First-principles data

| Compound | System | Functional | Remark | Φ_bare [eV] |
|---|---|---|---|---|
| pristine Cu(100) | ordered monolayer of the thiol C8H18S (R-SH → RS* + ½ H2, R = octyl), 4.51 molecules per nm², 2 per cell | r2SCAN+rVV10 on rev-vdW-DF2 geometries | not checked against measurements | 4.65 |
| pristine W(110) | ordered monolayer of the thiol C6H5F9S (R-SH → RS* + ½ H2, R = 1H,1H,2H,2H-perfluorohexyl), 2.83 molecules per nm², 1 per cell | optB88-vdW on rev-vdW-DF2 geometries | not checked against measurements; noisy by about 0.05 eV | 5.08 |
| pristine Au(111) | ordered monolayer of the thiol C2H6S (R-SH → RS* + ½ H2, R = ethyl), 4.58 molecules per nm², 1 per cell | optB88-vdW on rev-vdW-DF2 geometries | not checked against measurements; noisy by about 0.05 eV; without the herringbone reconstruction | 5.46 |
| pristine Mo(110) | ordered monolayer of the carboxylic acid C11H5F17O2 (R-COOH → RCOO* + ½ H2, R = 1H,1H,2H,2H-perfluorodecyl), 3.58 molecules per nm², 1 per cell | BEEF-vdW on rev-vdW-DF2 geometries | not checked against measurements | 4.79 |
| pristine Ru(0001) | ordered monolayer of the thiol C11H25NS (R-SH → RS* + ½ H2, R = 11-aminoundecyl), 3.97 molecules per nm², 1 per cell | optB88-vdW on rev-vdW-DF2 geometries | not checked against measurements; noisy by about 0.05 eV | 5.32 |
| unmodified TiN (100) surface | ordered monolayer of the phosphonic acid C6H7O3P (R-PO(OH)2 → RPO3H* + ½ H2, R = phenyl), 4.48 molecules per nm², 2 per cell | optB88-vdW on rev-vdW-DF2 geometries | not checked against measurements; noisy by about 0.05 eV | 3.18 |